DFT results

crystal  system  functional  remark  result
surface reaction CH2CHCH2(ads) + O(ads) → CH2CCH2(ads) + OH(ads) on Ru(0001)  -  harmonic transition-state theory on rev-vdW-DF2  this method missed its lab check on barriers  log10 of the forward rate constant in s⁻¹ (200 °C, per site at unit coverages) -2.3; log10 of the forward rate constant in s⁻¹ (300 °C, per site at unit coverages) 0.5; log10 of the forward rate constant in s⁻¹ (400 °C, per site at unit coverages) 2.4; log10 of the backward rate constant in s⁻¹ (300 °C, per site at unit coverages) 5.4
reaction Rh(cod)(Cp)* + O* → Rh(cyclo[CCHCHCHCH])(cod)* + OH* on Rh(111)  cod: 1,5-cyclooctadiene  harmonic transition-state theory on RPBE//rev-vdW-DF2  -  log10 of the forward rate constant in s⁻¹ (200 °C, per site at unit coverages) 1.5; log10 of the forward rate constant in s⁻¹ (300 °C, per site at unit coverages) 3.5; log10 of the forward rate constant in s⁻¹ (400 °C, per site at unit coverages) 5.0; log10 of the backward rate constant in s⁻¹ (300 °C, per site at unit coverages) -3.2
the reaction Mo(cyclo[C(CHCH3)CHCHCHCHCH])(PhEt)* → Mo(PhEt)* + cyclo[C(CHCH3)CHCHCHCHCH]* on Mo(321)  PhEt: ethylbenzene  harmonic transition-state theory on r²SCAN+rVV10//rev-vdW-DF2  the same calculation in rev-vdW-DF2 missed its lab check on barriers; close to its periodic image, so may depend on the cell's size; only an estimate, as no saddle converged  log10 of the forward rate constant in s⁻¹ (200 °C) -7.0; log10 of the forward rate constant in s⁻¹ (300 °C) -3.4; log10 of the forward rate constant in s⁻¹ (400 °C) -0.9
CH2CH(CH2)O(ads) → CH2CHCH2(ads) + O(ads) on the Ir(111) surface  -  harmonic transition-state theory on r²SCAN+rVV10//rev-vdW-DF2  the same calculation in rev-vdW-DF2 missed its lab check on barriers  log10 of the forward rate constant in s⁻¹ (200 °C) 1.7; log10 of the forward rate constant in s⁻¹ (300 °C) 3.8; log10 of the forward rate constant in s⁻¹ (400 °C) 5.2; log10 of the backward rate constant in s⁻¹ (300 °C, per site at unit coverages) -1.7
the reaction TaI2* → TaI* + I* on Al-terminated Al3Ta(110)  -  harmonic transition-state theory on optB88-vdW//rev-vdW-DF2  the same calculation in rev-vdW-DF2 missed its lab check on barriers  log10 of the forward rate constant in s⁻¹ (200 °C) 5.3; log10 of the forward rate constant in s⁻¹ (300 °C) 6.5; log10 of the forward rate constant in s⁻¹ (400 °C) 7.3; log10 of the backward rate constant in s⁻¹ (300 °C, per site at unit coverages) 10.9